Calculated properties

We ran GGA-PBEsol on the (100) face of palladium sulfide (Pd3S) (Cmcm, #63) (11.0 Å slab) and found that its electronic density of states near the Fermi level (within about 0.2 eV) is 0.556 states/eV per atom.
We ran GGA-PBEsol on the (001) face of Pt2Ni intermetallic (I41/amd, #141) (17.1 Å slab) and found that its electronic density of states near the Fermi level (within about 0.2 eV) is 1.600 states/eV per atom, its spin polarisation in the vicinity of the Fermi level is -40.49 % and its maximum local spin moment is 0.810 μB.
When Ti4AlSiN2 (P-6m2, #187) is calculated with GGA-PBEsol, the electronic density of states near the Fermi level (within about 0.2 eV) is 0.450 states/eV per atom, the VRH shear modulus G is 122.5 GPa, the Hill-averaged Young's modulus is 299.1 GPa, the elastic stiffness constant C11 is 316.2 GPa, the elastic stiffness constant C12 is 91.31 GPa and the elastic stiffness constant C13 is 116.2 GPa.
When the (100) face of Y2Rh2Au intermetallic (P4/mbm, #127) (3.6 Å slab) is calculated with TM (remark: doubtful), the electronic density of states near the Fermi level (within about 0.2 eV) is 0.655 states/eV per atom.
When TiRhCu2 intermetallic (I4/mmm, #139) is calculated with HSE, the electronic density of states near the Fermi level (within about 0.2 eV) is 0.310 states/eV per atom and the Fermi velocity averaged over the Fermi surface is 5.343 10⁵ m/s.
When a (100)-oriented film of Y8Ti intermetallic (~10 Å thick ({110} of the parent cubic lattice), outermost Y replaced by Sc) is calculated with GGA-PBEsol, the electronic density of states near the Fermi level (within about 0.2 eV) is 2.053 states/eV per atom.
When YZrZn2 intermetallic (P4/mmm, #123) is calculated with HISS, the electronic density of states near the Fermi level (within about 0.2 eV) is 0.553 states/eV per atom and the Fermi velocity averaged over the Fermi surface is 3.388 10⁵ m/s.
We ran DFT-LDA on nickel tin antimonide (Ni2Sn2Sb) (P21/m, #11) and found that its electronic density of states near the Fermi level (within about 0.2 eV) is 0.425 states/eV per atom.
When the (100) face of Ti3Ta intermetallic (Imm2, #44) (7.0 Å slab) is calculated with r²SCAN, the electronic density of states near the Fermi level (within about 0.2 eV) is 1.286 states/eV per atom.
We ran GGA-PBEsol on Rh4CoNi5 intermetallic (C2/m, #12) and found that its electronic density of states near the Fermi level (within about 0.2 eV) is 1.593 states/eV per atom, its spin polarisation in the vicinity of the Fermi level is -12.09 % and its maximum local spin moment is 1.726 μB.
When the (110) face of palladium germanide (Pd5Ge) (C2/m, #12) (13.3 Å slab) is calculated with GGA-PBEsol, the electronic density of states near the Fermi level (within about 0.2 eV) is 0.704 states/eV per atom.
We ran GGA-PBEsol on the (101) face of NiCu4Al5 intermetallic (P4/mmm, #123) (11.6 Å slab) and found that its electronic density of states near the Fermi level (within about 0.2 eV) is 0.312 states/eV per atom.
We ran GGA-PBEsol on HfIrAl2 intermetallic (Cmcm, #63) and found that its electronic density of states near the Fermi level (within about 0.2 eV) is 0.449 states/eV per atom, its VRH shear modulus G is 66.14 GPa, its Hill-averaged Young's modulus is 173.9 GPa, its ν_VRH is 0.315, its speed of sound (longitudinal, polycrystalline) is 4.798 km s⁻¹ and its shear sound speed (polycrystalline) is 2.495 km s⁻¹.
When strontium gold zinc silicide (SrAuZnSi2) (I-4m2, #119) is calculated with r²SCAN, the electronic density of states near the Fermi level (within about 0.2 eV) is 0.220 states/eV per atom.
When the (100) face of Hf2Ni2Sn intermetallic (P42/mnm, #136) (14.0 Å slab) is calculated with GGA-PBEsol, the electronic density of states near the Fermi level (within about 0.2 eV) is 0.613 states/eV per atom.
When the (001) face of tantalum nickel germanide (TaNiGe) (Pnma, #62) (14.2 Å slab) is calculated with optB86b-vdW, the electronic density of states near the Fermi level (within about 0.2 eV) is 0.764 states/eV per atom.
We ran BEEF-vdW on the (100) face of lanthanum cobalt nickel phosphide (LaCoNiP2) (I-4m2, #119) (5.7 Å slab) and found that its electronic density of states near the Fermi level (within about 0.2 eV) is 0.521 states/eV per atom.
When the (11-20) surface of ZrNb2MoN4 (P3m1) (7.5 Å film) is calculated with DFT-LDA, the electronic density of states near the Fermi level (within about 0.2 eV) is 0.526 states/eV per atom.
We ran r²SCAN on the (0001) face of Pt8Ag intermetallic (P-31m, #162) (20.4 Å slab) and found that its electronic density of states near the Fermi level (within about 0.2 eV) is 1.450 states/eV per atom.
We ran r²SCAN on the (010) face of lanthanum platinum germanide (La3Pt4Ge2) (C2/m, #12) (6.5 Å slab) and found that its electronic density of states near the Fermi level (within about 0.2 eV) is 0.790 states/eV per atom.
When the (001) face of CrAl12 intermetallic (Im-3, #204) (7.5 Å slab) is calculated with rVV10, the electronic density of states near the Fermi level (within about 0.2 eV) is 0.444 states/eV per atom and the maximum local spin moment is 1.064 μB.
We ran HSE on the (101) face of tantalum germanide (Ta2Ge) (I4/mcm, #140) (8.0 Å slab) and found that its electronic density of states near the Fermi level (within about 0.2 eV) is 0.573 states/eV per atom.
We ran vdW-DF2 on the (10-10) face of ScZr2Zn6 intermetallic (P6/mmm, #191) (19.2 Å slab) and found that its electronic density of states near the Fermi level (within about 0.2 eV) is 0.961 states/eV per atom.
We ran GGA-PBEsol on Y2Ni2Ga (Immm) and found that its electronic density of states near the Fermi level (within about 0.2 eV) is 0.713 states/eV per atom.
When vanadium selenide (V2Se3) (Cm, #8) is calculated with BEEF-vdW, the electronic density of states near the Fermi level (within about 0.2 eV) is 0.651 states/eV per atom.
When the (10-11) face of Ru6Pt intermetallic (R-3m, #166) (9.3 Å slab) is calculated with HSE, the electronic density of states near the Fermi level (within about 0.2 eV) is 1.022 states/eV per atom.
When the (110) face of CrGeO4 (I41md, #109) (8.8 Å slab) is calculated with DFT-LDA, the electronic density of states near the Fermi level (within about 0.2 eV) is 0.342 states/eV per atom, the spin polarisation in the vicinity of the Fermi level is 99.91 % and the maximum local spin moment is 2.216 μB.
When the (001) surface of LaZn2In (Pmma) (7.7 Å film) is calculated with GAM (remark: doubtful), the electronic density of states near the Fermi level (within about 0.2 eV) is 0.752 states/eV per atom.
We ran r²SCAN on Zr2Sn (I4/mcm) and found that its electronic density of states near the Fermi level (within about 0.2 eV) is 0.411 states/eV per atom.
When the (001) face of Sc5TiIn6 intermetallic (Immm, #71) (13.3 Å slab) is calculated with r²SCAN, the electronic density of states near the Fermi level (within about 0.2 eV) is 0.606 states/eV per atom, the spin polarisation in the vicinity of the Fermi level is 23.62 % and the maximum local spin moment is 1.454 μB.
We ran MS-PBEl on a (110)-oriented film of MgIr4 intermetallic (parent-cubic {210} orientation, with a thickness of about 13 Å) and found that its electronic density of states near the Fermi level (within about 0.2 eV) is 0.806 states/eV per atom.
We ran LDA (VWN) on GdP (Fm-3m) and found that its electronic density of states near the Fermi level (within about 0.2 eV) is 0.117 states/eV per atom, its spin polarisation in the vicinity of the Fermi level is 33.81 % and its maximum local spin moment is 6.946 μB.